Calculated properties

| compound | space group | functional | result |
|---|---|---|---|
| NbVAl2 | P4/mmm | r²SCAN | Drude plasma frequency 3.98 eV; Fermi velocity v$_{F}$ (rms) 5.22 ×10⁵ m/s; bulk resistivity × electron mean free path 17.5 ×10⁻¹⁶ Ω m²; minimum plasma energy ħω_p 2.80 eV; highest plasma frequency ω$_{p}$ in any direction 5.64 eV; ρλ product along the best axis 9.09 ×10⁻¹⁶ Ω m² |
| Pd$_{3}$Se$_{2}$ | C2/c | r²SCAN | unscreened Drude plasma energy 3.64 eV; minimum principal-axis bare plasma energy ħω_p,min 3.40 eV; lowest plasmon frequency 16.84 eV; −ε′/ε″ (633 nm) 0.29; solar-weighted absorptance of an optically thick sample 39 %; T$_{lum}$ (film thickness 10 nm) 29 % |
| Rb$_{2}$PaPo$_{3}$ | C2/m | HSE | calculated smallest direct band-gap energy E$_{g}$,dir 2.47 eV |
| Zr(AsO4)F | C2/m | r²SCAN | Bader volume averaged over Zr sites 9.6 Å³; Bader volume averaged over As sites 7.7 Å³; Bader volume averaged over O sites 14.5 Å³; Bader volume averaged over F sites 13.7 Å³ |